Computed values

## sp²-bonded amorphous phase of BN, one Kr atom, static structure, most stable location in one simulation box, center-to-nearest-atom distance in undisturbed glass: 2.76 Å, shortest contact: Kr···N 3.01 Å
r2SCAN+rVV10 results
remark: the glass is a bond-switching model
largest harmonic wavenumber of the guest species with the host immobilized: 130 cm⁻¹
2nd highest harmonic frequency of the guest (host atoms fixed): 90 cm⁻¹
3rd highest harmonic frequency of the guest (host atoms fixed): 70 cm⁻¹

## HfSiO$_4$ in the amorphous state, one Kr atom, static structure, most stable location in one simulation box, center-to-nearest-atom distance in undisturbed glass: 3.24 Å, shortest contact: Kr···O 3.31 Å
r2SCAN+rVV10 results
remark: a learned potential made the glass
largest harmonic wavenumber of the guest species with the host immobilized: 70 cm⁻¹
2nd highest harmonic frequency of the guest (host atoms fixed): 50 cm⁻¹
3rd highest harmonic frequency of the guest (host atoms fixed): 30 cm⁻¹

## amorphous hydrogenated carbon (a-C:H) containing 36 at.% hydrogen (C$_{96}$H$_{54}$ model), one NO molecule, static structure, most stable location in one simulation box, center-to-nearest-atom distance in undisturbed glass: 2.25 Å, shortest contact: O···H 2.31 Å
r2SCAN+rVV10 results
remark: the glass is a bond-switching model; the search can miss sites where the gas takes an electron or reacts
largest harmonic wavenumber of the guest species with the host immobilized: 1840 cm⁻¹
2nd highest harmonic frequency of the guest (host atoms fixed): 200 cm⁻¹
3rd highest harmonic frequency of the guest (host atoms fixed): 170 cm⁻¹
4th highest harmonic normal-mode frequency of the gas species with the glass network fixed: 160 cm⁻¹
5th highest harmonic normal-mode frequency of the gas species with the glass network fixed: 100 cm⁻¹
6th highest harmonic normal-mode frequency of the gas species with the glass network fixed: 60 cm⁻¹

## ZrO$_2$ in the amorphous state, one H2 molecule, saddle point at a single cell's diffusion bottleneck, in an Zr4O4 ring, centered 1.55 Å from the closest atom of the guest-free glass, closest contact d(H–O) = 1.33 Å
r2SCAN+rVV10 results
remark: a learned potential made the glass; for the intact gas, which may also react with the glass
largest harmonic wavenumber of the guest species with the host immobilized: 2960 cm⁻¹
2nd highest harmonic frequency of the guest (host atoms fixed): 1310 cm⁻¹
3rd highest harmonic frequency of the guest (host atoms fixed): 1070 cm⁻¹
4th highest harmonic normal-mode frequency of the gas species with the glass network fixed: 950 cm⁻¹
5th highest harmonic normal-mode frequency of the gas species with the glass network fixed: 680 cm⁻¹

## OSG network (SiCOH) of composition Si$_{27}$C$_{18}$O$_{45}$H$_{54}$ with 1.5 silicon atoms per CH3 group, one CO2 molecule, static structure, most stable location in one simulation box, center-to-nearest-atom distance in undisturbed glass: 2.53 Å, shortest contact: O···H 2.45 Å
r2SCAN+rVV10 results
remark: the glass is a bond-switching model
largest harmonic wavenumber of the guest species with the host immobilized: 2410 cm⁻¹
2nd highest harmonic frequency of the guest (host atoms fixed): 1360 cm⁻¹
3rd highest harmonic frequency of the guest (host atoms fixed): 640 cm⁻¹
4th highest harmonic normal-mode frequency of the gas species with the glass network fixed: 630 cm⁻¹
5th highest harmonic normal-mode frequency of the gas species with the glass network fixed: 120 cm⁻¹
6th highest harmonic normal-mode frequency of the gas species with the glass network fixed: 110 cm⁻¹

## organosilicate glass (SiCOH) with CH3/Si = 1/3 (Si$_{30}$C$_{10}$O$_{55}$H$_{30}$ model), one NO molecule, static structure, most stable location in one simulation box, center-to-nearest-atom distance in undisturbed glass: 2.81 Å, shortest contact: O···H 2.53 Å
r2SCAN+rVV10 results
remark: the glass is a bond-switching model; the search can miss sites where the gas takes an electron or reacts
largest harmonic wavenumber of the guest species with the host immobilized: 1980 cm⁻¹
2nd highest harmonic frequency of the guest (host atoms fixed): 160 cm⁻¹
3rd highest harmonic frequency of the guest (host atoms fixed): 100 cm⁻¹
4th highest harmonic normal-mode frequency of the gas species with the glass network fixed: 80 cm⁻¹
5th highest harmonic normal-mode frequency of the gas species with the glass network fixed: 60 cm⁻¹
6th highest harmonic normal-mode frequency of the gas species with the glass network fixed: 50 cm⁻¹

## hydrogenated amorphous silicon carbonitride (SiCN:H) with 21% H (modelled as Si46N32C26H28), one CH4 molecule, at one cell's lowest site, centred 2.3 Å from the nearest atom of the undisturbed glass, closest contact H to H 1.98 Å, at rest
r2SCAN+rVV10 results
remark: the glass is a bond-switching model; for the intact gas, which may also react with the glass
7th highest harmonic normal-mode frequency of the gas species with the glass network fixed: 1330 cm⁻¹
8th highest harmonic normal-mode frequency of the gas species with the glass network fixed: 1310 cm⁻¹
9th highest harmonic normal-mode frequency of the gas species with the glass network fixed: 1290 cm⁻¹
10th highest harmonic normal-mode frequency of the gas species with the glass network fixed: 350 cm⁻¹
11th highest harmonic normal-mode frequency of the gas species with the glass network fixed: 330 cm⁻¹
12th highest harmonic normal-mode frequency of the gas species with the glass network fixed: 240 cm⁻¹

## BPSG with an atomic ratio B:P:Si = 3:2:14 (modeled as Si$_{28}$B$_6$P$_4$O$_{75}$), one HF molecule, static structure, most stable location in one simulation box, center-to-nearest-atom distance in undisturbed glass: 2.08 Å, shortest contact: H···O 1.31 Å
r2SCAN+rVV10 results
remark: the glass is a bond-switching model; for the intact gas, which may also react with the glass
largest harmonic wavenumber of the guest species with the host immobilized: 2170 cm⁻¹
2nd highest harmonic frequency of the guest (host atoms fixed): 1050 cm⁻¹
3rd highest harmonic frequency of the guest (host atoms fixed): 1010 cm⁻¹
4th highest harmonic normal-mode frequency of the gas species with the glass network fixed: 410 cm⁻¹
5th highest harmonic normal-mode frequency of the gas species with the glass network fixed: 240 cm⁻¹
6th highest harmonic normal-mode frequency of the gas species with the glass network fixed: 180 cm⁻¹

## a-SiN:H ([H] = 20 at.%, cell composition Si$_{44}$N$_{62}$H$_{26}$), one Ne atom, saddle point at one simulation cell's bottleneck, Si9N9 ring, centered 1.43 Å from the closest atom of the pristine glass, closest contact Ne···H = 1.96 Å
r2SCAN+rVV10 results
remark: the glass is a bond-switching model
largest harmonic wavenumber of the guest species with the host immobilized: 350 cm⁻¹
2nd highest harmonic frequency of the guest (host atoms fixed): 190 cm⁻¹

## low-density amorphous SiO$_2$, one Xe atom, saddle point at a single cell's diffusion bottleneck, in an Si10O10 ring, centered 2.88 Å from the closest atom of the guest-free glass, closest contact d(Xe–O) = 3.08 Å
r2SCAN+rVV10 results
remark: the glass is a bond-switching model; the top is approximate, as no saddle converged
largest harmonic wavenumber of the guest species with the host immobilized: 100 cm⁻¹
2nd highest harmonic frequency of the guest (host atoms fixed): 60 cm⁻¹

## Si$_2$N$_2$O in the amorphous state, one Kr atom, at one cell's bottleneck, in a ring of 5 Si, 4 N and 1 O atoms, centred 2.04 Å from the nearest atom of the undisturbed glass, closest contact Kr to Si 2.46 Å, at the transition state
r2SCAN+rVV10 results
remark: a learned potential made the glass
largest harmonic wavenumber of the guest species with the host immobilized: 280 cm⁻¹
2nd highest harmonic frequency of the guest (host atoms fixed): 230 cm⁻¹

## amorphous phosphosilicate with a 1:8 phosphorus-to-silicon atom ratio (represented by Si$_{32}$P$_4$O$_{74}$), one N2 molecule, saddle point at a single cell's diffusion bottleneck, in an Si9O9 ring, centered 1.45 Å from the closest atom of the guest-free glass, closest contact d(N–O) = 2.60 Å
r2SCAN+rVV10 results
remark: the glass is a bond-switching model
largest harmonic wavenumber of the guest species with the host immobilized: 2500 cm⁻¹
2nd highest harmonic frequency of the guest (host atoms fixed): 270 cm⁻¹
3rd highest harmonic frequency of the guest (host atoms fixed): 240 cm⁻¹
4th highest harmonic normal-mode frequency of the gas species with the glass network fixed: 200 cm⁻¹
5th highest harmonic normal-mode frequency of the gas species with the glass network fixed: 150 cm⁻¹

## amorphous Al3O3N, one H2 molecule, at one cell's lowest site, centred 2.27 Å from the nearest atom of the undisturbed glass, closest contact H to O 2.07 Å, at rest
r2SCAN+rVV10 results
remark: a learned potential made the glass; for the intact gas, which may also react with the glass
largest harmonic wavenumber of the guest species with the host immobilized: 4270 cm⁻¹
2nd highest harmonic frequency of the guest (host atoms fixed): 850 cm⁻¹
3rd highest harmonic frequency of the guest (host atoms fixed): 660 cm⁻¹
4th highest harmonic normal-mode frequency of the gas species with the glass network fixed: 550 cm⁻¹
5th highest harmonic normal-mode frequency of the gas species with the glass network fixed: 460 cm⁻¹
6th highest harmonic normal-mode frequency of the gas species with the glass network fixed: 310 cm⁻¹

## amorphous GeS2, one He atom, at one cell's lowest site, centred 3.34 Å from the nearest atom of the undisturbed glass, closest contact He to Ge 3.36 Å, at rest
r2SCAN+rVV10 results
remark: a learned potential made the glass
largest harmonic wavenumber of the guest species with the host immobilized: 120 cm⁻¹
2nd highest harmonic frequency of the guest (host atoms fixed): 90 cm⁻¹
3rd highest harmonic frequency of the guest (host atoms fixed): 60 cm⁻¹

## amorphous silicon oxyfluoride (SiOF) whose F atomic fraction is 7% (represented by Si$_{36}$F$_8$O$_{68}$), one H2 molecule, static structure, most stable location in one simulation box, center-to-nearest-atom distance in undisturbed glass: 2.97 Å, shortest contact: H···F 2.71 Å
r2SCAN+rVV10 results
remark: the glass is a bond-switching model
largest harmonic wavenumber of the guest species with the host immobilized: 4350 cm⁻¹
2nd highest harmonic frequency of the guest (host atoms fixed): 290 cm⁻¹
3rd highest harmonic frequency of the guest (host atoms fixed): 260 cm⁻¹
4th highest harmonic normal-mode frequency of the gas species with the glass network fixed: 150 cm⁻¹

## SiO$_2$ glass with six Si atoms per OH group (represented by Si$_{36}$O$_{75}$H$_6$), one Kr atom, saddle point at a single cell's diffusion bottleneck, in an Si12O12 ring, centered 2.28 Å from the closest atom of the guest-free glass, closest contact d(Kr–O) = 2.83 Å
r2SCAN+rVV10 results
remark: the glass is a bond-switching model
largest harmonic wavenumber of the guest species with the host immobilized: 150 cm⁻¹
2nd highest harmonic frequency of the guest (host atoms fixed): 100 cm⁻¹

## SiCO glass without hydrogen (carbon content 9 at.%, represented by Si$_{42}$C$_{10}$O$_{64}$), one triplet O2 molecule, at one cell's bottleneck, in a ring of 9 Si and 9 O atoms, centred 2.45 Å from the nearest atom of the undisturbed glass, closest contact O to O 2.53 Å, at the transition state
r2SCAN+rVV10 results
remark: the glass is a bond-switching model; the search can miss sites where the gas takes an electron or reacts
largest harmonic wavenumber of the guest species with the host immobilized: 1630 cm⁻¹
2nd highest harmonic frequency of the guest (host atoms fixed): 230 cm⁻¹
3rd highest harmonic frequency of the guest (host atoms fixed): 180 cm⁻¹
4th highest harmonic normal-mode frequency of the gas species with the glass network fixed: 150 cm⁻¹
5th highest harmonic normal-mode frequency of the gas species with the glass network fixed: 140 cm⁻¹

## SiOCN (amorphous, 11 at% H, model formula Si$_{40}$O$_{40}$N$_{18}$C$_{10}$H$_{14}$), one CO molecule, at one cell's bottleneck, in a ring of 9 Si, 3 C, 3 N and 3 O atoms, centred 2.23 Å from the nearest atom of the undisturbed glass, closest contact O to H 2.38 Å, at the transition state
r2SCAN+rVV10 results
remark: the glass is a bond-switching model; for the intact gas, which may also react with the glass; the barrier is only a lower bound for its path
largest harmonic wavenumber of the guest species with the host immobilized: 2170 cm⁻¹
2nd highest harmonic frequency of the guest (host atoms fixed): 300 cm⁻¹
3rd highest harmonic frequency of the guest (host atoms fixed): 200 cm⁻¹
4th highest harmonic normal-mode frequency of the gas species with the glass network fixed: 180 cm⁻¹
5th highest harmonic normal-mode frequency of the gas species with the glass network fixed: 160 cm⁻¹

## hydrogenated amorphous silicon (a-Si:H) containing 10% hydrogen (H$_{12}$Si$_{108}$ supercell), one H2O molecule, guest at the transition state in a single cell's bottleneck, centred 0.65 Å from the closest atom of the undisturbed network, shortest nonbonded contact H···H = 1.57 Å
r2SCAN+rVV10 results
remark: a learned potential made the glass; for the intact gas, which may also react with the glass; what the saddle joins is unconfirmed
largest harmonic wavenumber of the guest species with the host immobilized: 3250 cm⁻¹
2nd highest harmonic frequency of the guest (host atoms fixed): 3140 cm⁻¹
3rd highest harmonic frequency of the guest (host atoms fixed): 1490 cm⁻¹
4th highest harmonic normal-mode frequency of the gas species with the glass network fixed: 750 cm⁻¹
5th highest harmonic normal-mode frequency of the gas species with the glass network fixed: 580 cm⁻¹
6th highest harmonic normal-mode frequency of the gas species with the glass network fixed: 460 cm⁻¹

## organosilicate glass (SiCOH) with CH2 as a quarter of its bridges (modelled as Si32C16O48H32), one Xe atom, at one cell's lowest site, centred 3.44 Å from the nearest atom of the undisturbed glass, closest contact Xe to H 3.46 Å, at rest
r2SCAN+rVV10 results
remark: the glass is a bond-switching model
largest harmonic wavenumber of the guest species with the host immobilized: 40 cm⁻¹
2nd highest harmonic frequency of the guest (host atoms fixed): 20 cm⁻¹
3rd highest harmonic frequency of the guest (host atoms fixed): 10 cm⁻¹

## amorphous Al2O3, one H2O molecule, at one cell's lowest site, centred 1.59 Å from the nearest atom of the undisturbed glass, closest contact H to O 1.64 Å, at rest
r2SCAN+rVV10 results
remark: a learned potential made the glass; bonds of the glass change; for the intact gas, which may also react with the glass
largest harmonic wavenumber of the guest species with the host immobilized: 3410 cm⁻¹
2nd highest harmonic frequency of the guest (host atoms fixed): 2880 cm⁻¹
3rd highest harmonic frequency of the guest (host atoms fixed): 1660 cm⁻¹
4th highest harmonic normal-mode frequency of the gas species with the glass network fixed: 920 cm⁻¹
5th highest harmonic normal-mode frequency of the gas species with the glass network fixed: 860 cm⁻¹
6th highest harmonic normal-mode frequency of the gas species with the glass network fixed: 650 cm⁻¹

## amorphous Si$_{36}$N$_{22}$C$_{28}$H$_{54}$ (SiCN:H, [H] = 39 at.%), one CO2 molecule, at the limiting constriction of one cell, ringed by 12 Si, 5 C and 7 N atoms, centre 1.79 Å from the nearest atom of the unperturbed matrix, nearest contact O–H at 1.99 Å, in the transition state
r2SCAN+rVV10 results
remark: the glass is a bond-switching model; for the intact gas, which may also react with the glass
7th highest harmonic normal-mode frequency of the gas species with the glass network fixed: 220 cm⁻¹
8th highest harmonic normal-mode frequency of the gas species with the glass network fixed: 100 cm⁻¹

## Si$_3$N$_4$ in the amorphous state, one Kr atom, saddle point at a single cell's diffusion bottleneck, in an Si6N6 ring, centered 1.71 Å from the closest atom of the guest-free glass, closest contact d(Kr–N) = 2.45 Å
r2SCAN+rVV10 results
remark: a learned potential made the glass; bonds of the glass change
largest harmonic wavenumber of the guest species with the host immobilized: 260 cm⁻¹
2nd highest harmonic frequency of the guest (host atoms fixed): 230 cm⁻¹

## amorphous Ta2O5, one H2O molecule, at one cell's lowest site, centred 2.45 Å from the nearest atom of the undisturbed glass, closest contact H to O 1.88 Å, at rest
r2SCAN+rVV10 results
remark: a learned potential made the glass; for the intact gas, which may also react with the glass
largest harmonic wavenumber of the guest species with the host immobilized: 3730 cm⁻¹
2nd highest harmonic frequency of the guest (host atoms fixed): 3530 cm⁻¹
3rd highest harmonic frequency of the guest (host atoms fixed): 1580 cm⁻¹
4th highest harmonic normal-mode frequency of the gas species with the glass network fixed: 560 cm⁻¹
5th highest harmonic normal-mode frequency of the gas species with the glass network fixed: 520 cm⁻¹
6th highest harmonic normal-mode frequency of the gas species with the glass network fixed: 390 cm⁻¹